Computed values

Calculations on V_O-V_O in monoclinic zirconium dioxide (No. 14) (charge +1, spin 1/2, on the O site with 4 Zr at a mean 2.21 Å and the O site with 3 Zr at a mean 2.09 Å, about C1 symmetry, nucleus: Zr with 6 O at 2.03 to 2.26 Å, with the most spin) with HSE06 (remark: not checked against measurements) yield a ⁹¹Zr quadrupole coupling constant CQ of -54.8 MHz and a ηQ of 0.54.